MnCoNiSi (#216)
functional: PBE
volume: 11.4 Å³/atom